First-principles data

crystal	space group	system	method	remark	highest-frequency Γ mode without LO–TO splitting [cm-1]
ordered Hg₀.₇₅Zn₀.₂₅Te	P4̄m2	biaxial ε∥ = +2.4%, (001) plane	DFT-LDA	without LO-TO splitting	166